DFT results

With HSE06 hybrid DFT, we obtain for an O atom (bonded to 2 Ge at 1.77 to 1.80 Å with an angle of 134°; 3.5 Å from the defect's centre; 0.3 Å into the Ge from the interface) at a Ge dangling bond (backed by three Ge) (charge -1; 2.0 Å into the Ge from the interface) in a stack of GeO2-covered Ge(001) (model #2) (remark: one small model of the interface) a ground-state intrinsic atomic orbital (IAO) charge on the oxygen atom of -0.81 e. Calculations on an O atom (bonded to 3 Al at 1.76 to 1.95 Å; 3.8 Å from the defect's centre; 5.6 Å into the amorphous Al2O3 from the interface) at interstitial H (charge +1; 4.9 Å into the amorphous Al2O3 from the interface) in a stack of a-HfO2 on a-Al2O3 with HSE06 hybrid DFT (remark: one small model of the interface) yield a ground-state intrinsic atomic orbital (IAO) charge on the oxygen atom of -0.89 e.